First-principles data

With transition-state theory on rev-vdW-DF2//r2SCAN+rVV10 (no better than guessing on published processes), we obtain for the initial uptake of (2,4-dimethylpentadienyl)(ethylcyclopentadienyl)ruthenium after the inhibitor ethanol (100 Pa; a layer with a one-molecule gap in each cell wherever it stays) on TiN(100) (bare) versus OH-terminated a-SiO2 at 4.1 per nm² (precursor pressure at the surface 10 Pa) (remark: this method missed its lab check on sticking probabilities; first steps on ideal surfaces, not a film's selectivity; one patch of a glass that a learned potential made; the slab has a lower form; this approach missed its lab check on selectivity; uptake on SiO2 is rough; uptake on TiN(100) is rough) a log10 of the uptake rate on TiN(100) over that on SiO2 at 250 °C of -35.9 and a log10 of the uptake rate on TiN(100) over that on SiO2 at 350 °C of -31.2.